DFT results

[RPBE//r²SCAN+rVV10] OH/NH-terminated β-Si3N4(0001) (6.0 OH/nm², 6.0 NH/nm²), etch step (*N)2(*NH)Si(OH) + HCl(g) → (*N)2(*NH)SiCl + H2O(g) (HCl replacing OH), 1.50 nm² surface cell (remark: not checked against measurements; the surface is metastable, as it has a lower form): energy of adsorption before reaction (negative = favourable) = -0.03 eV, overall reaction energy (isolated reactants to isolated products) = 0.31 eV, energy change on forming the adsorbed products from the separated reactants = 0.29 eV, desorption energy of the gas-phase product = 0.02 eV
[HSE06-D3(BJ)//r²SCAN+rVV10] hydroxyl-terminated m-HfO2(-111) with 2.3 terminal and 2.3 bridging OH groups per nm², etch step *Hf + *OH + HCl(g) → *Hf-Cl + H2O(g) (HCl turning OH into H2O), 1.31 nm² surface cell (remark: not checked against measurements): adsorption energy of the reactant in the initial state, negative when bound = -0.60 eV, energy of reaction at the most favorable site found, from isolated reactants to desorbed products = -0.59 eV